First-principles data

[r2SCAN meta-GGA] beta-Si₃N₄, complex formed by a vacancy on the N sublattice and H at an interstitial site, charge +2, on the N site with 3 Si at 1.73 Å (remark: such values missed their lab check): initial-state N 1s core-level binding energy shift relative to the pristine crystal for an atom 2.7 Å from the defect center = 1.25 eV, initial-state N 1s binding-energy shift from the perfect crystal (mean over 2 atoms 2.8 Å from the defect's centre, the 4th highest in value of 4 sorts there) = 1.15 eV, initial-state N 1s core-level binding-energy shift relative to the perfect crystal, averaged over 2 atoms 2.8 Å from the defect center (3rd highest value among 4 site types at that distance) = 1.24 eV, initial-state chemical shift of the nitrogen 1s binding energy with respect to the defect-free host, averaged over 2 atoms 2.8 Å from the defect centre (2nd of 4 environments at that distance in descending order of value) = 1.33 eV, initial-state N 1s core-level binding-energy shift relative to the perfect crystal (single atom 2.8 Å from the defect center, highest value among 4 inequivalent sites at that distance) = 1.44 eV, N 1s BE(defective) − BE(pristine), initial state only, 2-atom mean for the lower-valued of 2 kinds of site at 3.0 Å from the defect centre = 1.61 eV
[r2SCAN meta-GGA] wurtzite GaN [P6₃mc, #186], As replacing Ga, charge 0 (remark: such values missed their lab check): N 1s ΔBE (initial state, defective minus perfect crystal, 3-atom average at 1.9 Å from the defect center) = 0.68 eV, initial-state N 1s core-level binding energy shift relative to the pristine crystal for an atom 2.7 Å from the defect center = -1.36 eV, N 1s ΔBE (initial state, defective minus perfect crystal, 3-atom average at 5.0 Å from the defect center) = -0.56 eV